{"compound": "Ga₃NSb₂", "space_group": "Pmm2, No. 25", "system": "cell parameters taken from Ga₃NAs₂", "method": "HSE06", "theoretical bandgap energy [eV]": 0.00}
{"compound": "RbAg₃Te₂", "space_group": "P3̄m1, No. 164", "method": "RS-DDH", "theoretical bandgap energy [eV]": 2.79}
{"compound": "YMoN₃", "space_group": "Ama2, No. 40", "system": "-1.5% isotropic strain within the (010) plane", "method": "AM05", "theoretical bandgap energy [eV]": 0.92}
{"compound": "CaSiSeO₆", "space_group": "P312, No. 149", "method": "HISS+SOC", "theoretical bandgap energy [eV]": 6.78}
{"compound": "Ta₃VN₂", "space_group": "P3m1, No. 156", "method": "PBEsol", "theoretical bandgap energy [eV]": 0.00}
{"compound": "FeNbF₆", "space_group": "Fm3̄m, No. 225", "system": "ε_biax = +1% in the (001) plane, all other strains zero", "method": "PBEsol", "theoretical bandgap energy [eV]": 0.00}
{"compound": "KLiTe", "space_group": "P6̄m2, No. 187", "method": "HSE06", "theoretical bandgap energy [eV]": 2.94}
{"compound": "B3 magnesium selenide", "system": "ε_biax = -2.25% in the (110) plane, all other strains zero", "method": "PBE0", "theoretical bandgap energy [eV]": 4.44, "lab value": "unstrained MgSe (zinc blende, F-43m): band gap 4.05 eV (300 K)"}
{"compound": "KCP", "space_group": "Cc, No. 9", "method": "HSE06", "theoretical bandgap energy [eV]": 4.04}
{"compound": "MgLu₂IrO₆", "space_group": "R3̄, No. 148", "method": "PBEsol+SOC", "theoretical bandgap energy [eV]": 0.00}
{"compound": "Sc2CoIn", "space_group": "Cmmm", "method": "r2SCAN", "remark": "doubtful: it relaxed to a cell whose proportions differ from the given one's by over 8%", "theoretical bandgap energy [eV]": 0.00}
{"compound": "YRuAl", "space_group": "P6̄m2, No. 187", "method": "r2SCAN+SOC", "theoretical bandgap energy [eV]": 0.00}